* tetragonal AgIn2MnTe4 [I-42m]: r2SCAN DOS near E_F (about ±0.2 eV) 0.380 states/eV per atom, spin polarization near the Fermi level -53.52 %, c11 45.26 GPa, c12 28.95 GPa, c13 31.73 GPa, c33 39.49 GPa
* CaFeO2 [P4/mmm]: optB88-vdW DOS near E_F (about ±0.2 eV) 0.465 states/eV per atom, Fermi-surface average of v_F 3.480 10⁵ m/s, spin polarization near the Fermi level -64.46 %, maximum site-projected spin moment 2.777 μB
* tetragonal Fe2NpSi2 [I4/mmm], +4.5% biaxial strain in (001), no Poisson relaxation: LDA DOS near E_F (about ±0.2 eV) 3.514 states/eV per atom, maximum site-projected spin moment 0.001 μB
* monoclinic Ni7Ti2 [C2/m]: LDA DOS near E_F (about ±0.2 eV) 0.979 states/eV per atom
* rhombohedral PdSe (palladium(II) selenide) [R-3m], at the lattice parameters of PtSe: HSE06 DOS near E_F (about ±0.2 eV) 0.435 states/eV per atom, Fermi-surface average of v_F 7.825 10⁵ m/s
* Mn6SiGeC2 [I-42m], +3% biaxial strain in the (001) plane, other dimensions held: r2SCAN DOS near E_F (about ±0.2 eV) 0.446 states/eV per atom, spin polarization near the Fermi level -2.08 %, maximum site-projected spin moment 3.261 μB, total energy per atom referenced to zero strain 25.46 meV per atom, avg. in-plane stress (+ = tension) 10.68 GPa
* tetragonal Au6PdSn [I4/mmm]: HISS+SOC DOS near E_F (about ±0.2 eV) 0.218 states/eV per atom
* orthorhombic AlIn2NSb2 [F222]: OFR2 DOS near E_F (about ±0.2 eV) 0.449 states/eV per atom
* tetragonal Ba2BiN6Sc [P4/mmm]: MGGAC DOS near E_F (about ±0.2 eV) 1.042 states/eV per atom
* trigonal Cl6CoNi [P-31m], uniaxial [0001] strain of +1%: LDA (remark: doubtful: the average over energy may be far from the value at the Fermi level itself, and can even change the other way) DOS near E_F (about ±0.2 eV) 0.516 states/eV per atom
* rhombohedral BaCu2Ir [R-3m]: r2SCAN DOS near E_F (about ±0.2 eV) 0.501 states/eV per atom, Fermi-surface average of v_F 4.484 10⁵ m/s, isotropic shear modulus μ (Hill approximation) 26.08 GPa, isotropic Young's modulus in the Voigt–Reuss–Hill (VRH) scheme 70.54 GPa, c11 190.9 GPa, c12 90.22 GPa
* orthorhombic CoGdGe3 [Pmn2_1]: HSE06 DOS near E_F (about ±0.2 eV) 0.174 states/eV per atom, spin polarization near the Fermi level -4.89 %, maximum site-projected spin moment 7.090 μB, energy per atom referenced to the I4mm structure 45.25 meV per atom